DFT results

- TiSn (P63/mmc): SOGGA (remark: doubtful: it relaxed to a cell whose proportions differ from the given one's by over 8%) calculated band-gap energy 0.00 eV
- Zn$_{2}$Pb$_{3}$SeTe$_{4}$ (#160), constrained to the Hg$_{3}$Zn$_{2}$SeTe$_{4}$ lattice: HSE06 calculated band-gap energy 0.63 eV
- Be4SeO7 (F-43m), on the lattice of Be4TeO7: HSE06 calculated band-gap energy 1.51 eV
- Au3VSSe3 (R3m), on the lattice of Ag3VSSe3: r2SCAN calculated band-gap energy 0.52 eV
- nickel perrhenate (#164), +3% (0001) biaxial strain, out-of-plane dimension fixed: GW (G₀W₀@r²SCAN) calculated band-gap energy 5.08 eV
- Y4Au3Li (P4/mmm), +2.4% biaxial strain in the (001) plane, other dimensions held: HSE06 calculated band-gap energy 0.00 eV
- IrCa$_{3}$C$_{4}$ (#12): HSE06 calculated band-gap energy 0.00 eV
- ScNaAs$_{2}$O$_{7}$ (#5): HSE06 calculated band-gap energy 5.86 eV
- ordered In$_{0.5}$Ga$_{0.25}$Al$_{0.25}$P$_{0.75}$Sb$_{0.25}$ (#8), biaxial ε$_{∥}$ = -2%, (001) plane: HSE06 calculated band-gap energy 0.85 eV
- Ag$_{2}$Ti (#191): rMS-RPBEl calculated band-gap energy 0.00 eV
- Sn$_{2}$ZrS$_{4}$Se$_{2}$ (#156), under uniaxial strain of +1.5% in the [11$\bar{2}$0] direction: DD-RSH-CAM calculated band-gap energy 1.49 eV
- Ga$_{2}$MgSiN$_{4}$ (#121), biaxial ε$_{∥}$ = -1.5%, (001) plane: PBEsol+D3(BJ) calculated band-gap energy 2.95 eV
- Cu$_{3}$Mo (#59), constrained to the MoNi$_{3}$ lattice: HSE06 calculated band-gap energy 0.00 eV
- SnIn$_{5}$Ni$_{6}$ (#155), strained +2.25% in shear between [0001] and [1$\bar{1}$00]: HSE03 calculated band-gap energy 0.00 eV
- BaCa$_{2}$Te$_{3}$ (#164): PBEsol calculated band-gap energy 1.22 eV
- ordered VTa$_{0.5}$Nb$_{0.5}$C$_{2}$ (#10): PBEsol calculated band-gap energy 0.00 eV
- Au$_{2}$RuZr (#123): LDA+SOC calculated band-gap energy 0.00 eV
- ordered MgS$_{0.6}$Se$_{0.2}$Te$_{0.2}$ (#44): r²SCAN0 calculated band-gap energy 3.52 eV
- 2H-lead iodide (#164): HSEsol calculated band-gap energy 2.83 eV [experiment: band gap = 2.32 eV (hexagonal, 298 K)]
- ordered Cd$_{0.25}$Zn$_{0.25}$Hg$_{0.5}$S$_{0.25}$Te$_{0.75}$ (#38), -2.4% (001) biaxial strain, out-of-plane dimension fixed: r2SCAN calculated band-gap energy 0.31 eV
- Cd$_{3}$AgLa$_{2}$ (#187), constrained to the La$_{2}$AgIn$_{3}$ lattice: HISS+SOC calculated band-gap energy 0.00 eV
- stannite copper cadmium tin sulfide (#121): HSE06 calculated band-gap energy 1.19 eV [experiment: band gap = 1.39 eV (tetragonal)]
- ordered Hg$_{0.4}$Zn$_{0.6}$S (#160): HSEsol calculated band-gap energy 1.54 eV
- AuIn$_{3}$Sb$_{4}$ (#121), constrained to the In$_{3}$GaSb$_{4}$ lattice: PBEsol calculated band-gap energy 0.00 eV